We ran r2SCAN+rVV10 on r2SCAN geometries on the recoil ejection of F from the surface of F-modified Al(110) (13.3 F nm⁻² added to the bare surface) (momentum imparted along the outward normal to the topmost atom, F, held to the surface by 1 F-Al bond, 0.90 nm² surface cell at 0 K) (remark: the same calculation in r2SCAN missed its lab check on differences between elements' cohesive energies) and found that its frozen-atom removal energy (to take neutral F far away with every atom frozen) is 7.05 eV.